DFT results

Formula & Space group & Method & Result \\
\hline
GaBF$_4$ & No. 62 & r2SCAN meta-GGA & calculated bandgap energy 5.36 eV \\
CaLa$_2$HfO$_6$ & No. 146 & r2SCAN meta-GGA & bulk elastic modulus 115 GPa \\
FrVCl$_3$ & No. 194 & r2SCAN+U+rVV10 & main component V$_{zz}$ of the EFG tensor at Cl -6.25 ×10²¹ V/m²; Cl quadrupolar asymmetry parameter η$_Q$ 0.47; absolute value of eQV_zz/h at the chlorine nucleus 12.3 MHz; frequency of the uppermost Cl NQR line 6.39 MHz \\
Ca6PN2Br3 & C2/m & HSE06 hybrid DFT & calculated bandgap energy 3.02 eV \\